{"formula": "MgAl2O4 spinel", "sg": "Fd-3m", "case": "Pt on Mg's site", "xc": "r2SCAN meta-GGA", "remark": "the spin is unsure", "local moment on the Pt atom (charge +3, in its PAW sphere) [μB]": 0.38, "local moment on the Pt atom (charge +2, in its PAW sphere) [μB]": 1.07, "local moment on the Pt atom (charge +1, in its PAW sphere) [μB]": 1.75, "local moment on the Pt atom (charge 0, in its PAW sphere) [μB]": 1.33, "local moment on the Pt atom (charge -1, in its PAW sphere) [μB]": 0.67}